Computed values

cristobalite-type BPO4 [I-4]; r²SCAN; ρ: 2.79 g/cm3; energy above the lowest-energy combination of other phases: -185 meV atom⁻¹; cohesive energy of the solid: 5.97 eV per atom [measured: density 2.76 g/cm³ (high-cristobalite type, flotation)]
tetragonal SrTh3Au2 [#123]; r²SCAN; formation energy: -0.50 eV per atom
Pt/Re/Ru(0001) (ε = −1%, T = 170 °C); RPBE harmonic vibrations; CO–metal stretching vibration frequency in the atop geometry: 451 cm^-1; atop CO C-O stretch: 2067 cm^-1
monoclinic Tl3BiO3 [#8]; r2SCAN+rVV10; formation energy: -0.84 eV per atom
monoclinic LaY2O3Br3 [#12]; r²SCAN; net magnetization: 0.00 μ_B/atom
H|Si4|CH3 at −2.5% strain with 13×10¹² electrons per cm²; Quantum ESPRESSO (PBE, charged gate); Stark shift of Eg: -45 meV; gate bias: 1.97 V; capacitance-equivalent oxide thickness: 1.71 nm
In PKA in InP (ε = −2.5%); VASP (LDA); threshold displacement energy: 11.1 eV; return barrier: 0.621 eV; relaxation volume Ω_rel of the pair: -15.3 Å³
WSe2, doped with 10^20.6 cm⁻³ Nb, grown at 1100 °C with anion share 0.65; HSE06 defect energies with mass action; decimal logarithm of the hole number density per cubic centimetre: 20.60; supersaturation of the dopant: -0.291 eV
tetragonal MgAl2Ge2Se6 [#121]; r2SCAN+rVV10; ρ: 3.74 g/cm3; energy above the lowest-energy combination of other phases: 51 meV atom⁻¹; cohesive energy of the solid: 3.83 eV per atom
GaSb (dopant: Zn, doping density: 10^19.6/cm³, growth: 400 °C at anion share 0); VASP (PBEsol with hybrid band edges); decimal logarithm of the hole number density per cubic centimetre: 19.60; log10 of the compensating charge concentration in cm⁻³: 15.19; log₁₀(solubility/cm⁻³): 19.64; supersaturation of the dopant: -0.0140 eV
trigonal RhSiTe [#164]; the learned potential PET-MAD, at its own relaxed structure and not DFT's; volume after relaxation with a machine learning potential: 20.69 Å³ per atom; formation energy from a machine learning potential at its own optimized geometries: -0.230 eV per atom; energy relative to competing phases from a machine-learning potential at its own optimized geometries: 355 meV atom⁻¹
tetragonal ZrNCl [#129]; r2SCAN+D4; net magnetization: 0.00 μ_B/atom